* 4H-SiC, N_i-As_Si, energetically preferred configuration in each charge state: DD-r2SCAN (remark: not checked against measurements) lowest principal value of the elastic dipole (positive if it expands the crystal) (charge +1, Fermi level at the valence band top) 9.6 eV, middle principal value of the elastic dipole (positive if it expands the crystal) (charge +1, Fermi level at the valence band top) 12.4 eV, highest principal value of the elastic dipole (positive if it expands the crystal) (charge +1, Fermi level at the valence band top) 36.0 eV